Calculated properties

Q: What does r2SCAN meta-GGA give for Al$_{2}$LaPt$_{3}$ (P6/mmm)?
A: The imaginary part of the interband dielectric function at 3 eV is 6.4 and the imaginary part of the interband dielectric function at 5 eV is 11.

Task: estimate the r2SCAN meta-GGA result for CrPt$_{4}$Rh$_{4}$ (I4/mmm).
Answer: density of electronic states at ε$_{F}$ 1.06 per eV per atom